Calculated properties

Q: What does HSE06 give for a Gd_{Al} center in Al4Sb3As in P-43m, No. 215 (chemically ordered alloy)?
A: The Gd–As nearest-neighbour bond length for charge 0 is 2.78 Å and the off-center displacement of Gd (charge state 0) is 0.24 Å.